Task: estimate the r2SCAN+rVV10 result for initially clean Ru(10-10) after adsorption of 2.2 H atoms per nm² (0.92 nm² supercell) (remark: its electronic state is in doubt; r2SCAN+rVV10's magnetism here may be an artefact).
Answer: back-bond scission count per cell 0

Task: estimate the r2SCAN+rVV10 result for the clean GaN(10-10) surface after uptake of 8.1 F atoms/nm² (0.99 nm² supercell) (remark: a rebuilt layer, which a real surface needn't reach).
Answer: back-bond scission count per cell 11

Q: What does r2SCAN+rVV10 give for Si0.5Ge0.5(100)-p(2×2) buckled dimers + 8.2 H/nm² (adsorbed on the bare surface) (1.23 nm² supercell) (remark: a rebuilt layer, which a real surface needn't reach; one random arrangement of the alloy)?
A: The back-bond scission count per cell is 1.

Task: estimate the r2SCAN+rVV10 result for initially clean Pd(111) after adsorption of 3.8 Cl atoms per nm² (0.79 nm² supercell) (remark: its electronic state is in doubt; r2SCAN+rVV10's magnetism here may be an artefact).
Answer: back-bond scission count per cell 0

Q: What does r2SCAN+rVV10 give for initially bare Si(111), with adatoms and rest atoms (2×2), after adsorbing 0.7 HF per nm² (1.53 nm² cell) (remark: a rebuilt layer, which a real surface needn't reach)?
A: The back-bond scission count per cell is 6.

Task: estimate the r2SCAN+rVV10 result for F-substituted m-WO3(001), initially bare, with 2.8 O per nm² removed and 2 F added for each (1.08 nm² supercell).
Answer: back-bond scission count per cell 0

Task: estimate the r2SCAN+rVV10 result for initially clean W(110) after adsorption of 14.2 Br atoms per nm² (0.85 nm² supercell) (remark: a rebuilt layer, which a real surface needn't reach).
Answer: back-bond scission count per cell 6

Q: What does r2SCAN+rVV10 give for initially clean Au(100) after adsorption of 17.8 Cl atoms per nm² (1.34 nm² supercell) (remark: a lower structure may exist; a rebuilt layer, which a real surface needn't reach)?
A: The back-bond scission count per cell is 53.

Q: What does r2SCAN+rVV10 give for hydroxylated m-ZrO2(001) (7.5 bridging OH/nm²) after adsorption of 1.9 HCl/nm² (1.07 nm² supercell)?
A: The back-bond scission count per cell is 0.

Q: What does r2SCAN+rVV10 give for initially clean Mo(100) after adsorption of 10.1 H atoms per nm² (0.79 nm² supercell) (remark: r2SCAN+rVV10's magnetism here may be an artefact)?
A: The back-bond scission count per cell is 0.

Task: estimate the r2SCAN+rVV10 result for initially bare amorphous Al2O3, after replacing 9.9 O per nm² by S (1.11 nm² cell) (remark: a rebuilt layer, which a real surface needn't reach; one patch of a glass that a learned potential made; the slab may be too thin).
Answer: back-bond scission count per cell 7

Task: estimate the r2SCAN+rVV10 result for fluorinated TiO2(anatase)(101), 5.2 terminal / 5.2 bridging F per nm², with 5.2 O per nm² replaced by 2 F each (1.16 nm² supercell) (remark: a rebuilt layer, which a real surface needn't reach).
Answer: back-bond scission count per cell 24

Task: estimate the r2SCAN+rVV10 result for HF adsorbed at 4.1 nm⁻² on fluorinated bixbyite Y2O3(111) bearing 3.1 bridge-bonded F per nm² (1.94 nm² supercell) (remark: a rebuilt layer, which a real surface needn't reach).
Answer: back-bond scission count per cell 2

Q: What does r2SCAN+rVV10 give for initially bare Cu2O(111), after replacing 4.8 O per nm² by 2 Cl each (1.24 nm² cell) (remark: a rebuilt layer, which a real surface needn't reach)?
A: The back-bond scission count per cell is 13.

Task: estimate the r2SCAN+rVV10 result for initially clean Nb(110) after adsorption of 9.8 Br atoms per nm² (0.92 nm² supercell).
Answer: back-bond scission count per cell 0